Computed values

PET-OMAD-S (machine-learned potential) predicts that Al2PtZr6 (space group P-62m) has an energy of formation of -0.50 eV per atom.